Simulation summary

crystal; symmetry; theory; remark; result
tetragonal Pd2Ni4Zn5Cd; I4/mmm, tetragonal; SevenNet-0 (machine-learned potential); -; "polycrystalline transverse sound velocity 1.681 km/s; ΘD (elastic) 238.2 K"
Zr4PdZn; Cmmm; optPBE-vdW; -; cell volume per atom 20.5 Å³ per atom
inverse Heusler Mn2RuSn; -; TM; -; "density of states within about 0.2 eV of the Fermi energy 0.951 states/eV per atom; mean Fermi velocity ⟨vF⟩ 2.162 10⁵ m/s; near-EF spin polarization -48.73 %; maximum local spin moment 3.453 μB"
Ir2NiGa; P4/mmm; r2SCAN; -; "density of states within about 0.2 eV of the Fermi energy 0.765 states/eV per atom; mean Fermi velocity ⟨vF⟩ 3.426 10⁵ m/s; G_Hill 98.73 GPa; modulus of elasticity (Hill average) 264.4 GPa; C11 466.1 GPa; C12 116.5 GPa"
monoclinic WMo2STe3Se2; Cm, monoclinic; rVV10; -; bulk elastic modulus 42 GPa
HfTa2WC4; Pmm2; r2SCAN; -; density of states within about 0.2 eV of the Fermi energy 0.292 states/eV per atom
Cu2Ga2S3Se; R3m; vdW-DF3-opt2; doubtful: it includes the strain energy of another functional's geometry; formation energy from the elements -0.33 eV atom⁻¹
tetragonal ordered Si0.5Ge0.5O2; I4_1/a, tetragonal; LDA; doubtful: it relaxed to a cell whose proportions differ from the given one's by over 8%; cell volume per atom 10.3 Å³ per atom